DFT (r2SCAN) predicts that trigonal CaMgPd2Al2 intermetallic (space group P-3m1, no. 164) has an electron occupation of the 4d subshell per palladium atom of 9.5, a centroid of the occupied Pd 4d PDOS (E_F = 0) of -3.57 eV, an electron occupation of the 3p subshell per aluminum atom of 2.6 and a centroid of the occupied Al 3p PDOS (E_F = 0) of -2.56 eV.